Calculated properties

amorphous Ga2O3, Ga atom (bonded to 5 O; 1.99 Å from the defect) at an O vacancy (charge +2; the missing O was bonded to 3 Ga; nearest metals Ga at 1.4 Å, Ga at 2.0 Å, Ga at 2.3 Å, Ga at 2.7 Å and Ga at 3.3 Å); HSE06 on r2SCAN geometries (remark: such values missed their lab check; a learned potential made the glass); ⁷¹Ga NMR quadrupolar coupling parameter C_Q: -16.9 MHz
a-Ga-Zn-O (cation ratio Ga:Zn = 5:1), Ga atom (bonded to 5 O at 1.87 to 1.97 Å), pristine, quenched model 6; LAK on r2SCAN geometries (remark: such values missed their lab check; a learned potential made the glass); ⁷¹Ga NMR quadrupolar coupling parameter C_Q: 12.2 MHz